Calculated properties

Formula; Space group; System; Theory; Remark; Result
hexagonal titanium(II) oxide (TiO); P-62m; Pb replacing Ti (6-fold site), 16.7% Pb doping; GFN1-xTB (tight binding); -; DOS within ~0.4 eV of EF 1.398 states/eV per atom
trigonal TaSnTiS6; P3m1; neutral missing Ti atom, supercell of 36 atoms; SCAN; -; DOS within ~0.4 eV of EF 0.377 states/eV per atom
hexagonal MoZrN2; P-6m2; -; PBE; -; DOS within ~0.4 eV of EF 0.403 states/eV per atom
tetragonal RuHfBa2O6; P4/mmm; -; PBEsol; not the ground state; "DOS within ~0.4 eV of EF 0.361 states/eV per atom; spin polarization around the Fermi energy -2.12 %; largest atomic spin magnetic moment 0.903 Bohr magnetons"